DFT results

hydroxylated monoclinic ZrO2 (-111) facet with 4.5 μ-OH groups per nm², surface Zr atom (bonded to 6 O, and to C of the adsorbate; 1.2 Å below the adsorbate-free surface's top heavy atom) beside the adsorbed product of the step O-Zr(NMe2)3* → O-Zr(NMe2)(NMeCH2)* + HNMe2 (earlier: Zr(NMe2)4 binds at O-H and loses NMe2 as HNMe2), coverage 0.75 per nm² by r²SCAN+rVV10 (remark: the product may have lower forms) → min. Zr-O bond distance 2.08 angstrom, maximum Zr–O bond length 2.24 angstrom, Zr(surface)-C(adsorbate) bond distance 2.55 angstrom